Computed values

La4Ti5Si4O22 [C2/m]
functional: r2SCAN+U
minimum Si–O interatomic distance: 1.59 Å
minimum Ti–O interatomic distance: 1.96 Å
minimum La–O interatomic distance: 2.46 Å

GaVO2 [R-3m]
functional: r2SCAN
minimum V–O interatomic distance: 1.99 Å
minimum Ga–O interatomic distance: 2.06 Å